Calculated properties

| formula | space group | system | theory | result |
|---|---|---|---|---|
| monoclinic SbCl5 | #14 | under an applied pressure of 4 GPa | vdW-DF-cx | calculated Eg (direct) 1.653 eV |
| C26H10N4Se4 | P-1 | - | HISS+SOC | calculated Eg (direct) 0.959 eV |
| tetragonal Cu2CaO2 | #141 | - | hybrid DFT (HSE06) | calculated Eg (direct) 2.849 eV |
| trigonal ordered Mg0.5Cd0.5S | #156 | - | rMS-RPBEl | calculated Eg (direct) 2.364 eV |
| monoclinic InScLa2O6 | #14 | under an applied pressure of 3 GPa | GW (G0W0 from r2SCAN) | calculated Eg (direct) 5.651 eV |
| TiSHI | R3m | - | HSE06+D3 | calculated Eg (direct) 2.087 eV; median energy of optical transitions 4.779 eV |
| monoclinic SbS2 | #12 | (001) biaxial strain, ε = +1.5% | GW (G0W0 from r2SCAN) | calculated Eg (direct) 1.831 eV |
| trigonal Ga5In3Se5S3 | #156 | - | HSE06+D3 | calculated Eg (direct) 1.731 eV |